Calculated properties

1. orthorhombic tin monosulfide (Pnma), external pressure of 4.5 GPa: DFT-PBEsol (remark: without LO-TO splitting) highest optical phonon frequency at Γ 284 cm⁻¹
2. Fe2Pd2Al (R-3m), on the lattice of Fe2Co2Al: PET-OMat-S (machine-learned potential) minimum optical phonon frequency ω_min at the Γ point (imaginary modes negative) 202.8 cm⁻¹
3. LaWF6 (Fm-3m): OFR2 cell volume per atom 20.6 Å³ per atom
4. RaS2 (C2/c), -0.8% biaxial strain in the (001) plane: DFT-HSE06 (remark: without LO-TO splitting) highest optical phonon frequency at Γ 492 cm⁻¹
5. Ba2Ag5BiSe6 (C2/m): DFT-r2SCAN average distance from Se to its 5 nearest neighbors 2.902 Å
6. MgBe4S2Se3 (Imm2): PET-MAD-S 1.6 (machine-learned potential) cell volume per atom 17.6 Å³ per atom
7. NaLi2KI4 (I-42m): DFT-HSE06 calculated direct band gap 4.812 eV
8. Zr2TiVN4 (I4/mmm): mBEEF (remark: not the ground state; doubtful) magnetization M 0.19 μ_B/atom
9. pyrite-type SiN2: MACE-MPA-0 (machine-learned potential) cell volume per atom 7.4 Å³ per atom
10. Ca4Cd (P-1): DFT-PBEsol N(E) within ~0.4 eV of EF 0.999 states/eV per atom
11. Cd3ZnSe3Te (Pm): DFT-HSE06 (remark: without LO-TO splitting) highest optical phonon frequency at Γ 204 cm⁻¹
12. CdAl4P4Te (R3m), -1% uniaxial strain along [11-20]: HISS calculated direct band gap 2.019 eV, strain energy 0.844 meV per atom, uniaxial stress (+ tensile, − compressive) -1.209 GPa
13. Ga3AsN2 (Cmc2_1): PET-MAD-S 1.6 (machine-learned potential) cell volume per atom 14.4 Å³ per atom
14. ordered Sn0.5Ge0.5Pb3 (P3m1): DFT-PBEsol N(E) within ~0.2 eV of EF 0.309 states/eV per atom
15. ordered HgS0.5Se0.5 (I-42d): DFT-r2SCAN cell volume per atom 27.7 Å³ per atom
16. MgIr2Sn2 (P-3m1): r²SCAN+D3(BJ)-ATM formation enthalpy -0.37 eV/atom
17. Mg4S2SeTe (Cm): HSE12s+SOC calculated bandgap energy 1.70 eV
18. Tl2SBr3Cl3 (Fmm2): DFT-PBEsol (remark: doubtful: the cell and its end members may not have kept one structure) formation energy referenced to the Fm-3m phases of Tl2SCl6 and Tl2SBr6 2.810 meV per atom
19. CsBaCO3F (P-6m2): DFT-HSE06 calculated direct band gap 5.921 eV
20. SrRu2Ga3 (P6/mmm): DFT-PBEsol second-order elastic constant C33 231.7 GPa, second-order elastic constant C44 57.73 GPa, directionally averaged bare plasma frequency 3.767 eV, ab-plane unscreened plasma frequency 2.595 eV, bare c-axis plasma frequency ωp,c 5.395 eV, mean ρ0 × λ over crystal directions 16.65 10⁻¹⁶ Ω m²
21. Rb2PdS2 (Immm), +1% axial strain along [100] at fixed cross-section: DFT-r2SCAN (remark: without LO-TO splitting) highest optical phonon frequency at Γ 313 cm⁻¹
22. LaTiN2 (R-3m): DFT-r2SCAN formation enthalpy -1.55 eV/atom
23. Al4NAs2Bi (I-4): DFT-r2SCAN a 5.521 Å, unit-cell edge length c 10.83 Å, volumetric mass density 4.835 g cm⁻³, mean nearest-neighbor separation 2.183 Å
24. Ba2ZnH6 (P-3m1), biaxially strained by +2.4% in the (0001) plane: PBEsol+D3(BJ) cell volume per atom 12.6 Å³ per atom